HSE06 predicts that Ge3SnSeTe3 (R3m) has a calculated lowest direct bandgap of 0.937 eV and a hole eff. mass (directional harmonic avg.) of 0.191 m_e.
HSE06 gives CdAl4Sb4Se (R3m) (+2.4% uniaxial strain along [11-20], other dimensions held) a calculated lowest direct bandgap of 1.432 eV, an energy difference ΔE with respect to the unstrained lattice of 4.921 meV atom⁻¹ and a uniaxial stress (tension positive) of 2.264 GPa.